SrZnSbF (P4/nmm, no. 129), neutral Sr monovacancy ($\mathrm{V_{Sr}}$), 32-atom supercell; DFT (r2SCAN); mean outward shift of the defect site's first shell of neighbours 0.271 Å; largest shift of a host atom 0.273 Å